Hf₂Si₂O₅N₂ glass, reaction Hf-N + HF → Hf-F + H-N of one molecule with one Hf-N bond, at one 2.21 Å bond picked as typical, with the attacked Hf bonded to 5 O and 1 N, and the leaving N to 1 Si and 3 Hf at angles of 99°, 104° and 120° to the bond, in the product by r2SCAN+rVV10 (remark: a learned potential made the glass; other bonds change too; the molecule splits at another bond first; the attacked bond doesn't fully break) → d(Hf–N) between the attacked and leaving atoms 2.28 angstrom, distance of the molecule's fluorine atom from the attacked hafnium atom 2.07 angstrom, F(molecule)–H(transferred) distance 2.23 angstrom, leaving N–transferred H separation 1.05 angstrom